Within RPBE on rescaled r2SCAN geometries, a suspended (111)-oriented film, 0.67 nm in thickness, of Ir (space group No. 225) (3 atomic layers thick, top surface covered by an ordered chlorine overlayer at 7.8 atoms nm⁻², T = 300 K, current ∥ [10-1]) (remark: not checked against measurements; the adsorbed atoms are so close that they probably repel and overlap) is found to have a ballistic conductance per width of 13.2 G₀/nm, a ballistic conductance per cross-sectional area of 1.52 ×10¹⁵ S/m², a ratio to the bulk's ballistic conductance per area of 0.761, a ratio to the bulk's conductivity (at the same constant relaxation time) of 0.527 and a ratio to the clean film's ballistic conductance (along the same crystal direction) of 0.732.